First-principles data

| formula | symmetry | method | reflectivity at 450 nm [%] | reflectivity at 550 nm [%] | reflectivity at 633 nm [%] | reflectivity at 650 nm [%] |
|---|---|---|---|---|---|---|
| Al4ZnNi2Ti | I4/mmm | r²SCAN | 48 | 49 | 50 | 51 |
| Ga2Ag7Mg3 | I4/mmm | r²SCAN | 64 | 62 | 64 | 66 |